tin molybdenum sulfide (SnMoS4) [Cm, #8] was studied in r2SCAN+rVV10 (remark: doubtful: it includes the strain energy of another functional's geometry), where its formation energy per atom equals -0.46 eV atom⁻¹.